Calculated properties

HSE06 gives a defect pair of a carbon atom occupying a nitrogen lattice site and a hafnium atom occupying an aluminum lattice site in wurtzite AlN (P6₃mc) (ground-state configuration in each charge state) (remark: a charge isn't stable at this strain; not checked against measurements) a change in formation energy at a hydrostatic volume change of +1.5% (charge -1, Fermi level at the valence band top) of -265 meV and a change in formation energy at +2% biaxial strain in the (001) plane (charge -1, Fermi level at the valence band top) of -850 meV.